r²SCAN gives La2Ni4ZnSi3 [P4mm] a formation energy of -0.65 eV/atom.

r²SCAN predicts that orthorhombic Zr$_2$CuGeSi$_3$ [Cmcm] has a formation energy of -0.58 eV/atom.

r²SCAN+rVV10 gives orthorhombic SrInBi [Pnma] a formation energy of -0.72 eV/atom.

r²SCAN gives BaLa2Ru [Pmmn] a formation energy of -0.20 eV/atom.

r²SCAN predicts that rhombohedral CaLa$_2$N [R$\bar{3}$m] (spin-unpolarized) has a formation energy of -0.73 eV/atom.

r²SCAN+rVV10 predicts that orthorhombic CaNi$_4$O$_6$ [Cmcm] has a formation energy of -1.54 eV/atom.

r²SCAN gives Sc2Sn5 [Pmmn] a formation energy of -0.39 eV/atom.

r²SCAN gives monoclinic Gd$_5$Te$_7$ [C2/m] a formation energy of -1.63 eV/atom.

r²SCAN predicts that Sc2Al [P63/mmc] has a formation energy of -0.38 eV/atom.

PBE0 gives orthorhombic Ba$_2$Al$_6$O$_{11}$ [Pnnm] a formation energy of -3.19 eV/atom.

r²SCAN gives cubic V$_3$Re [Fm$\bar{3}$m] a formation energy of -0.31 eV/atom.

r²SCAN predicts that hexagonal Zr$_2$Co$_3$Ga [P6$_3$/mmc] has a formation energy of -0.35 eV/atom.

r²SCAN gives monoclinic Cu$_2$MgSiSe$_3$S [Cm] a formation energy of -0.69 eV/atom.

r²SCAN gives triclinic AuSbF$_6$ [P$\bar{1}$] a formation energy of -1.96 eV/atom.

r²SCAN predicts that monoclinic Ti$_5$NbC$_3$ [C2/m] has a formation energy of -0.70 eV/atom.

r²SCAN+rVV10 predicts that orthorhombic Fe$_2$C [Pnnm] has a formation energy of 0.18 eV/atom. As measured, Fe2C (phase not stated) has a formation enthalpy of 20.6 kJ/mol (298 K).

r²SCAN+rVV10 gives cubic Ra$_3$BiO [Pm$\bar{3}$m] a formation energy of -1.54 eV/atom.

r²SCAN gives orthorhombic HfGe [Cmcm] a formation energy of -0.67 eV/atom.

HSE06 predicts that triclinic MgV$_4$O$_{10}$ [P$\bar{1}$] has a formation energy of -2.55 eV/atom.

PBEsol gives cubic NiGaSn [F$\bar{4}$3m] a formation energy of -0.29 eV/atom.

r²SCAN predicts that orthorhombic IrCu$_3$ [Pnma] has a formation energy of 0.03 eV/atom.

r²SCAN predicts that tetragonal Ni$_3$RhAl$_4$ [P4/mmm] has a formation energy of -0.79 eV/atom.

r²SCAN predicts that Sr2Pd5Sb3 [Ibam] has a formation energy of -0.76 eV/atom.

r²SCAN predicts that Fe5Ni3 [P4/mmm] has a formation energy of -0.06 eV/atom.